Computed values

## monoclinic Mn3CuFe6Al6 [C2, #5]
GGA-PBEsol results
remark: doubtful
atomic volume: 11.3 Å3/atom

## monoclinic Nb2CrMn3Ru6 [C2/m, #12]
r²SCAN results
magnetic moment: 1.11 μB/atom

## orthorhombic AuAg (110) surface [Pmma, #51], 12.2 Å thick layer
rev-vdW-DF2 results
WF: 4.95 eV

## cubic Ti4P3 [I-43d, #220]
N12-SX results
average DOS within approximately ±0.4 eV of the Fermi level: 0.478 states/eV per atom

## monoclinic LuBiO4 [C2/c, #15], neutral He_i center, relative to the pure elements, supercell of 24 atoms
GGA-PBEsol results
ΔE_f: 0.85 eV

## triclinic Rh2Pd13 [P-1, #2]
HSE results
magnetic moment: 0.59 μB/atom

## orthorhombic Sc5Co2Te [Fmmm, #69], Sc-site vanadium (4-fold site), 1 out of 20
r²SCAN results
energy of substitution: 0.23 eV

## TaCoAl [P-62m]
LDA results
calculated E_gap: 0.00 eV

## hexagonal InAl2C (10-10) surface [P6_3/mmc, #194], 5.4 Å thick layer
GGA-PBEsol results
calculated E_gap: 0.00 eV

## hexagonal BaCaGa2Si2 [P6_3/mmc, #194], neutral Ga_Si center, relative to the pure elements, supercell of 36 atoms
PET-MAD-S 1.6 (machine-learned potential) results
ΔE_f: -0.25 eV

## Zn7S5SeTe [R3m], neutral S vacancy (site 5 of 5), 42-atom cell, from the pure elements
MACE-MPA-0 (machine-learned potential) results
ΔE_f: 3.69 eV

## monoclinic TaOI2 [C2/m, #12], two-dimensional crystal, 1 monolayer
r2SCAN+rVV10 results
E_vac − E_CBM: 4.02 eV